compound & space group & system & functional & remark & E_f [eV] \\
\hline
MnLaSiN & P4/nmm & neutral silicon vacancy defect (VSi), 32 atoms per supercell, pure elements as reference & HSE06 & doubtful: it includes the strain energy of another functional's geometry & 2.16 \\
SnCuBa & P-6m2 & neutral copper antisite on the tin site (CuSn), 24 atoms per supercell, pure elements as reference & r²SCAN & - & 1.72 \\
Zn4AgBa2Ge3 & P-4m2 & neutral zinc vacancy defect (VZn) (site 1 of 3), 40 atoms per supercell, pure elements as reference & HSE06 & doubtful: it includes the strain energy of another functional's geometry & 1.17 \\
AlIn5As2Sb4 & P1 & neutral arsenic antisite on the antimony site (AsSb) (site 4 of 4), 36 atoms per supercell, pure elements as reference & SOGGA & doubtful: it includes the strain energy of another functional's geometry & -0.18 \\
AlGaBP3 & P3m1 & neutral boron antisite on the gallium site (BGa), 54 atoms per supercell, pure elements as reference & PBEsol & - & 0.21 \\
GaPbBO4 & Pnma & neutral gallium vacancy defect (VGa), 28 atoms per supercell, pure elements as reference & PBEsol & - & 9.43 \\
Al5Co4Nb & P4/mmm & neutral cobalt antisite on the aluminum site (CoAl) (site 1 of 3), 40 atoms per supercell, pure elements as reference & mBEEF & doubtful: it includes the strain energy of another functional's geometry & 1.42 \\
TiVO3 & R3c & neutral Ti vacancy, 40-atom cell, from the pure elements & GAM & doubtful: it includes the strain energy of another functional's geometry & 3.46 \\
Pt7Rh2La3 & C2/m & neutral platinum vacancy defect (VPt) (7-fold site), 36 atoms per supercell, pure elements as reference & PET-OMat-S (machine-learned potential) & - & 2.12 \\
Pd2Nb5 & I4/mmm & neutral hydrogen interstitial defect (H_i), Nb-rich limit, 35-atom supercell & r2SCAN+SOC & doubtful: it includes the strain energy of another functional's geometry & -0.36 \\
GaCrMg14 & P-6m2 & neutral chromium antisite on the magnesium site (CrMg) (next to 1 Cr, 1 Ga and 10 Mg), 32 atoms per supercell, pure elements as reference & LDA & doubtful: it includes the strain energy of another functional's geometry & 5.92 \\
In4AgSbSe8 & R3m & neutral selenium vacancy defect (VSe) (next to 1 Ag and 3 In), 28 atoms per supercell, pure elements as reference & r2SCAN+SOC & doubtful: it includes the strain energy of another functional's geometry & 2.72 \\
Ni4SrSbAs2 & P4/mmm & neutral arsenic antisite on the nickel site (AsNi), 32 atoms per supercell, pure elements as reference & r²SCAN & - & 1.04 \\
Zn2Hg3MgS6 & Cm & neutral sulfur vacancy defect (VS) (next to 3 Hg and 1 Zn), 36 atoms per supercell, pure elements as reference & WC & doubtful: it includes the strain energy of another functional's geometry & 2.79 \\
Li2RbSbSe4 & I-42m & neutral antimony vacancy defect (VSb), 64 atoms per supercell, pure elements as reference & PBEsol & - & 2.15 \\
Mo4NbSSe9 & - & neutral molybdenum antisite on the selenium site (MoSe) (site 2 of 5) in a sheet, 30 atoms per supercell, pure elements as reference & PET-OMat-S (machine-learned potential) & - & 4.68 \\
Co12NbTa3 & P-6m2 & neutral cobalt antisite on the tantalum site (CoTa) (site 2 of 2), 48 atoms per supercell, pure elements as reference & MACE-MPA-0 (machine-learned potential) & - & 1.66 \\
Ba2AgAuAs2 & P-6m2 & neutral Ba vacancy, 24-atom cell, from the pure elements & PBEsol & doubtful & 4.04 \\
La5InAl4 & P4/mmm & neutral Al vacancy (site 2 of 2), 40-atom cell, from the pure elements & PBEsol & - & 1.11 \\
Sn4S3SeTe4 & P3m1 & neutral selenium antisite on the sulfur site (SeS) (site 3 of 3), 36 atoms per supercell, pure elements as reference & LDA & doubtful: it includes the strain energy of another functional's geometry & 0.04 \\
Ti5Ge2Si & Fmmm & neutral silicon antisite on the titanium site (SiTi) (11-fold site), 32 atoms per supercell, pure elements as reference & r2SCAN+SOC & doubtful: it includes the strain energy of another functional's geometry & 1.51 \\
Re4Hf9O3 & P6_3/mmc & neutral native rhenium interstitial (Re_i), 32 atoms per supercell, pure elements as reference & PBEsol & - & 1.12 \\
LaLuO2 & R-3m & neutral hydrogen interstitial defect (H_i), 28 atoms per supercell, pure elements as reference & r2SCAN+D3(BJ)-ATM & - & 0.00 \\
Ti3SiO8 & Cm & neutral oxygen vacancy defect (VO) (site 6 of 8), 36 atoms per supercell, pure elements as reference & r²SCAN & - & 5.24 \\